r²SCAN+rVV10 gives non-crystalline Si<sub>0.55</sub>Y<sub>0.4</sub>B<sub>0.05</sub>O<sub>1.775</sub> (remark: a learned potential made the glass; this method failed its lab check; its conductivities tend to be low) an AF thermal conductivity at 600 K of 0.830 W/mK.

r²SCAN+rVV10 predicts that amorphous Sb20Ag15As15Se50 (remark: a learned potential made the glass; this method failed its lab check; its conductivities tend to be low) has an AF thermal conductivity at 600 K of 0.176 W/mK.

r²SCAN+rVV10 gives non-crystalline Hf<sub>0.82</sub>Zr<sub>0.18</sub>O<sub>2</sub> (remark: a learned potential made the glass; this method failed its lab check; its conductivities tend to be low) an AF thermal conductivity at 600 K of 1.05 W/mK.

r²SCAN+rVV10 predicts that non-crystalline Ge<sub>13</sub>In<sub>19</sub>Sb<sub>19</sub>Se<sub>49</sub> (remark: a learned potential made the glass; this method failed its lab check; its conductivities tend to be low) has an AF thermal conductivity at 600 K of 0.184 W/mK.